Simulation summary

Calculations on the (01-12) surface of TlDyTe2 (R-3m) (ending in Te over TlDy) with r²SCAN+rVV10 yield a specific surface energy of 0.6 J m-2.

With r2SCAN, we obtain for the (310) surface of TbNi2B2 (C2/c) (ending in NiB2 over Tb) a specific surface energy of 2.1 J m-2.

With r2SCAN, we obtain for a (111)-oriented surface of Al2Y6O (Fm-3m, #225) (a half-occupied layer of O termination above Y3Al) a specific surface energy of 0.9 J m-2.

With r²SCAN+rVV10, we obtain for a (010)-oriented surface of Sr5Ge2P6 (Pbam, #55) (Sr termination above P) a specific surface energy of 0.9 J m-2.

Calculations on a (100)-oriented surface of Pt2LaSi2 (P4/nmm, #129) (Pt2LaSi2 termination above Pt2LaSi2) with r2SCAN yield a specific surface energy of 1.3 J m-2.

With r²SCAN+U, we obtain for the (101) surface of Rb2KNiF6 (I4/mmm) (ending in half a plane of K over Rb) a specific surface energy of 0.4 J m-2.

Calculations on the (001) surface of Ba8IrPt2Au (Cmmm) (ending in half a plane of Ba2Au over Pt) with r2SCAN yield a specific surface energy of 0.5 J m-2.

With r2SCAN, we obtain for a (100)-oriented surface of ZnCu2Zr (Fm-3m, #225) (a half-occupied layer of Cu termination above ZrZn) a specific surface energy of 2.1 J m-2.

Calculations on the (001) surface of Ni2Si (Pnma) (ending in Ni over Si) with r2SCAN yield a specific surface energy of 2.2 J m-2.

With r2SCAN, we obtain for a (001)-oriented surface of RhMg5Y (Cmcm, #63) (a half-occupied layer of Mg termination above Mg and Mg) a specific surface energy of 1.0 J m-2.

Calculations on the (010) surface of Zn3Se2S (Cc) (ending in Zn2SeS over Zn2Se2) with r2SCAN yield a specific surface energy of 0.5 J m-2.

Calculations on a (001)-oriented surface of Sr3B2S6 (C2/c, #15) (S termination above Sr) with r2SCAN yield a specific surface energy of 0.3 J m-2.

With r²SCAN+U, we obtain for the (001) surface of Sr3NiScO6 (C2/c) (ending in half a plane of Ni over O) a specific surface energy of 1.4 J m-2.

Calculations on a (001)-oriented surface of Sc6S5 (C2/m, #12) (a half-occupied layer of S termination above 3 Sc) with r2SCAN yield a specific surface energy of 1.3 J m-2.

Calculations on a (010)-oriented surface of LuYO4 (Cm, #8) (LuYO4 termination above LuYO4) with r2SCAN yield a specific surface energy of 1.5 J m-2.

Calculations on a (100)-oriented surface of Ta4SiC2 (Cmcm, #63) (Ta4SiC2 termination above Ta4SiC2) with r2SCAN yield a specific surface energy of 3.2 J m-2.

Calculations on the (10-10) surface of Li8SiO6 (P63cm) (ending in Li over LiO) with r2SCAN yield a specific surface energy of 0.9 J m-2.

With r2SCAN, we obtain for a (311)-oriented surface of In3S4 (Fd-3m, #227) (a half-occupied layer of In termination above 3 S) a specific surface energy of 0.2 J m-2.

Calculations on a (10-1)-oriented surface of double perovskite NdSr2SbO6 (O termination above O and O) with r2SCAN yield a specific surface energy of 1.2 J m-2.

Calculations on a (11-20)-oriented surface of SnPdU (P6_3/mmc, #194) (SnPdU termination above SnPdU) with r2SCAN yield a specific surface energy of 1.2 J m-2.

Calculations on a (100)-oriented surface of inverse Heusler GaCoFe2 (a half-occupied layer of FeGa termination above FeCo) with r2SCAN yield a specific surface energy of 2.3 J m-2.

With r²SCAN+U+rVV10, we obtain for a (100)-oriented surface of NH4CoPO4·H2O (Pmn2_1, #31) (O termination above 2 H) a specific surface energy of 0.6 J m-2.

Calculations on a (0001)-oriented surface of Ir3LaB2 (P6/mmm, #191) (a half-occupied layer of Ir termination above LaB2) with r2SCAN yield a specific surface energy of 1.8 J m-2.

Calculations on a (110)-oriented surface of IrFe5 (Cmmm, #65) (a half-occupied layer of Fe termination above Fe, Fe and Ir) with r2SCAN yield a specific surface energy of 2.6 J m-2.